{"formula": "LaTiAsO2", "sg": "Cmcm", "case": "CB electrons", "xc": "r²SCAN + SOC", "remark": "The undoped crystal's own electrons and holes change the coefficient by 10 μV/K or more up to 10¹⁹ per cm³ at 300 K, up to 10²⁰ at 600 K and up to 10²⁰ at 900 K, and the second set's often at heavier doping and lower temperature too. Those values hang on the overlap, and on giving electrons and holes the same relaxation time. r2SCAN can close a real gap. HSE06 gives these bands a gap of 0.04 eV", "Seebeck coefficient at 900 K (doping 1e+18 per cm³) [μV/K]": -18, "Seebeck coefficient at 900 K (doping 1e+19 per cm³) [μV/K]": -27, "Seebeck coefficient at 900 K (doping 1e+20 per cm³) [μV/K]": -92, "Seebeck coefficient at 900 K (doping 1e+21 per cm³) [μV/K]": -69}
{"formula": "Sr2Al2GeO7", "sg": "P2_1", "case": "hole carriers", "xc": "HSE06 + SOC", "remark": "The holes are so heavy that they may hop rather than move in bands, which the calculation assumes", "Seebeck coefficient at 900 K (doping 1e+18 per cm³) [μV/K]": 813, "Seebeck coefficient at 900 K (doping 1e+19 per cm³) [μV/K]": 615, "Seebeck coefficient at 900 K (doping 1e+20 per cm³) [μV/K]": 417, "Seebeck coefficient at 900 K (doping 1e+21 per cm³) [μV/K]": 218}
{"formula": "K2ZrGe2O7", "sg": "C2/c", "case": "hole carriers", "xc": "r²SCAN + SOC", "Seebeck coefficient at 900 K (doping 1e+18 per cm³) [μV/K]": 843, "Seebeck coefficient at 900 K (doping 1e+19 per cm³) [μV/K]": 645, "Seebeck coefficient at 900 K (doping 1e+20 per cm³) [μV/K]": 446, "Seebeck coefficient at 900 K (doping 1e+21 per cm³) [μV/K]": 250}
{"formula": "Cd2BeO3", "sg": "Cmc2_1", "case": "CB electrons", "xc": "r²SCAN + SOC", "Seebeck coefficient at 900 K (doping 1e+18 per cm³) [μV/K]": -467, "Seebeck coefficient at 900 K (doping 1e+19 per cm³) [μV/K]": -275, "Seebeck coefficient at 900 K (doping 1e+20 per cm³) [μV/K]": -112}